Simulation summary

We ran SevenNet-l3i5 (machine-learned potential) on rhombohedral Ga₂CaSb₂O₇ (R32, #155) and found that its average volume per atom is 16.4 Å³/atom.

When ε1-copper germanide (Pmmn, #59) (-1% uniaxial strain parallel to [001]) is calculated with MACE-MPA-0 (machine-learned potential), the average volume per atom is 12.8 Å³/atom.

When tetragonal Ru₂MoSc₃ (P4/mmm, #123) is calculated with hybrid DFT (HSE06), the average volume per atom is 17.1 Å³/atom.

When trigonal SnGe₃Si₈ (P3m1, #156) is calculated with DFT (r2SCAN), the average volume per atom is 21.8 Å³/atom.

We ran DFT-PBEsol on orthorhombic AlInPAs (P222₁, #17) and found that its average volume per atom is 24.0 Å³/atom.

When orthorhombic TiZrB₄ (Immm, #71) is calculated with DFT (r2SCAN), the average volume per atom is 9.5 Å³/atom.

We ran DFT (r2SCAN) on SnSi7 (P3m1) (-1.6% uniaxial strain along [1-100]) and found that its average volume per atom is 21.5 Å³/atom.

We ran DFT (r2SCAN) on ZnIn2TiO6 (R3) (-4.5% uniaxial strain along [0001]) and found that its average volume per atom is 11.3 Å³/atom.